optB88-vdW//rev-vdW-DF2 gives the surface reaction CH3OH_ads → CH2OH_ads + H_ads on Mo(110) with 7.1 × 10¹⁴ cm⁻² of preadsorbed F (surface cell area 1.12 nm²) (remark: the same calculation in rev-vdW-DF2 missed its lab check on clean surfaces' barriers; the layer rearranges into a higher form than its reference, and a lower one may exist; the barrier may be too high, as the path starts above the reactants' lowest state) a reverse activation barrier from the separately adsorbed products of 0.82 eV.
RPBE//rev-vdW-DF2 predicts that N2O* → N2* + O* on Ru(0001) precovered with 7.9 CO/nm² (surface cell area 1.02 nm²) has a reverse activation barrier from the separately adsorbed products of 2.67 eV, a TS energy vs. gas-phase reactant of 1.22 eV and a transition-state energy relative to that on the clean surface, both referenced to the gas phase of 1.35 eV.
rev-vdW-DF2 predicts that CH3CH2OH* → CH3CHOH* + H* on Rh(111) precovered with 9.9 CO/nm² (surface cell area 1.01 nm²) (remark: this method missed its lab check on clean surfaces' barriers; includes a transfer of charge that depends on the cell, and is probably overstated; the barrier may be too high, as the path starts above the reactants' lowest state; the barrier may be too low, as DFT didn't follow the whole path) has a reverse activation barrier from the separately adsorbed products of 0.58 eV.